First-principles data

crystal	symmetry	method	result
intermetallic Mo₂CoBe₃	P6₃/mmc, #194	r2SCAN	maximum local moment m_max 1.34 μ_B; magnetization 0.00 T; abs((N_↑ − N_↓)/(N_↑ + N_↓)) at EF 0.0 %; energy advantage of parallel spin alignment over the best alternative arrangement -97 meV per magnetic atom
calcium ruthenium phosphide (Ca₄Ru₂P)	C2, #5	r2SCAN	maximum local moment m_max 1.39 μ_B; abs((N_↑ − N_↓)/(N_↑ + N_↓)) at EF 90 %
intermetallic CaMgNi₄	F4̄3m, #216	r2SCAN	maximum local moment m_max 0.38 μ_B; magnetization 0.18 T; abs((N_↑ − N_↓)/(N_↑ + N_↓)) at EF 43 %; energy advantage of parallel spin alignment over the best alternative arrangement 8 meV per magnetic atom
Mn2FeWO6	R3	r2SCAN	maximum local moment m_max 4.04 μ_B; magnetization 0.00 T; energy advantage of parallel spin alignment over the best alternative arrangement -117 meV per magnetic atom